rev-vdW-DF2 run on subsurface fluorine occupying an interstitial position in Si-terminated tetragonal MoSi2(112), 1.2 F nm⁻², minimum-energy subsurface site no deeper than 2.15 Å (remark: a host atom moved far off its site) finished: lowest of the three F normal-mode frequencies in a rigid host = 237 cm^-1, median of the three fluorine vibration frequencies in the rigid-lattice approximation = 310 cm^-1, F vibrational frequency (highest of three modes, frozen lattice) = 442 cm^-1
rev-vdW-DF2 run on transition-state structure for F diffusing into Al3Sc(111) (Al/Sc termination), 1.1 F/nm², most stable surface site ↔ most stable subsurface site within the top 2.15 Å finished: lower of the two F vibrational frequencies perpendicular to the path (host atoms fixed) = 246 cm^-1, vibrational wavenumber of F in the frozen host (upper of two modes normal to the path) = 252 cm^-1
rev-vdW-DF2 run on interstitial fluorine just below the Ni/Si-terminated (111) surface of NiSi, axes b < a < c, 1.3 F atoms/nm², most stable site 2.15 to 4.3 Å deep (remark: a host atom moved far off its site) finished: lowest of the three F normal-mode frequencies in a rigid host = 158 cm^-1, median of the three fluorine vibration frequencies in the rigid-lattice approximation = 188 cm^-1, F vibrational frequency (highest of three modes, frozen lattice) = 368 cm^-1
r2SCAN run on an extra F atom in amorphous Ti35Si22N43, in one cell, at the most stable site, with nearby atoms Ti 2.02, Ti 2.02, N 2.59 Å away (remark: a learned potential made the glass) finished: lowest of the three normal-mode frequencies of fluorine in a rigid host = 127 cm^-1, F local vibrational mode (LVM) frequency (middle of three, fixed host) = 357 cm^-1, F vibrational frequency (frozen host, highest of three modes) = 423 cm^-1
rev-vdW-DF2 run on TS geometry for migration of atomic fluorine into the TaSi2(10-12) surface terminated by Si, 1.0 F/nm², most stable surface site ↔ most stable subsurface site within the top 2.15 Å finished: lower of the two F vibrational frequencies perpendicular to the path (host atoms fixed) = 263 cm^-1, vibrational wavenumber of F in the frozen host (upper of two modes normal to the path) = 457 cm^-1
r2SCAN run on one additional F atom incorporated in an amorphous Ta2N matrix, in one cell, at the highest saddle of the easiest endless path, with nearby atoms Ta 2.08, Ta 2.10, Ta 2.12, N 2.38, Ta 2.54 Å away (remark: a learned potential made the glass; no mode is imaginary here, as the unstable one also moves the host) finished: lowest of the three normal-mode frequencies of fluorine in a rigid host = 85 cm^-1, F local vibrational mode (LVM) frequency (middle of three, fixed host) = 475 cm^-1, F vibrational frequency (frozen host, highest of three modes) = 555 cm^-1
rev-vdW-DF2 run on atomic F on the Si-terminated C54-TiSi2(111) surface, axes a < b < c, the most weakly bound atom of an adsorbed layer of 4.4 F atoms/nm² (3 per cell), with the others left on the surface, most stable site (remark: the clean surface is partly reconstructed; metastable, as a structure with another adatom moved lies lower) finished: lowest of the three F normal-mode frequencies in a rigid host = 46 cm^-1, median of the three fluorine vibration frequencies in the rigid-lattice approximation = 107 cm^-1, F vibrational frequency (highest of three modes, frozen lattice) = 601 cm^-1
r2SCAN run on one additional F atom incorporated in an amorphous Ti35Al15N50 matrix, in one cell, at the most stable site, with nearby atoms Al 1.81, Ti 2.05, N 2.52 Å away (remark: a most stable site has a host atom moved to another place, and a lower one may have been missed; a learned potential made the glass) finished: lowest of the three normal-mode frequencies of fluorine in a rigid host = 231 cm^-1, F local vibrational mode (LVM) frequency (middle of three, fixed host) = 390 cm^-1, F vibrational frequency (frozen host, highest of three modes) = 425 cm^-1
rev-vdW-DF2 run on interstitial fluorine just below the Al/Ni-terminated (110) surface of NiAl, 1.4 F nm⁻², minimum-energy subsurface site no deeper than 2.15 Å finished: lowest of the three F normal-mode frequencies in a rigid host = 214 cm^-1, median of the three fluorine vibration frequencies in the rigid-lattice approximation = 264 cm^-1, F vibrational frequency (highest of three modes, frozen lattice) = 394 cm^-1
rev-vdW-DF2 run on interstitial fluorine just below the Al/Ir-terminated (110) surface of IrAl, 2.0 F nm⁻², minimum-energy subsurface site no deeper than 2.15 Å (remark: a whole plane shifted sideways, so it may depend on the slab's size) finished: lowest of the three F normal-mode frequencies in a rigid host = 291 cm^-1, median of the three fluorine vibration frequencies in the rigid-lattice approximation = 323 cm^-1, F vibrational frequency (highest of three modes, frozen lattice) = 363 cm^-1
rev-vdW-DF2 run on Al-terminated θ-CuAl2(001) with subsurface interstitial F, least strongly bound atom of the F adlayer (5.5 nm⁻², 4 per cell), lowest-energy site at a depth of up to 2.15 Å, other adatoms remaining on the surface finished: lowest of the three F normal-mode frequencies in a rigid host = 205 cm^-1, median of the three fluorine vibration frequencies in the rigid-lattice approximation = 231 cm^-1, F vibrational frequency (highest of three modes, frozen lattice) = 481 cm^-1
rev-vdW-DF2 run on the transition state for diffusion of F into the Rh(111) surface, 1.8 F atoms/nm², between its most stable site on the surface and that 2.15 to 4.3 Å deep (remark: the saddle leads to a state with a displaced host atom) finished: lower of the two F vibrational frequencies perpendicular to the path (host atoms fixed) = 366 cm^-1, vibrational wavenumber of F in the frozen host (upper of two modes normal to the path) = 532 cm^-1